With B3LYP-D4/C-PCM, we obtain for the intermediate in the aqueous cleavage of the Ge-Ge bond of GeH(GeH3)2-GeH3 (a cluster model of germanium) by water (helped by NH3) (3 further explicit waters, etchant at 1 mol/L, direct path with no adduct; at this point: with the bond broken and a new group on the center) a r(Ge–Ge_leaving) of 4.378 angstrom, a new Ge–O bond length of 1.851 angstrom and an angle between the newly formed bond and the leaving-group bond of 45 degrees.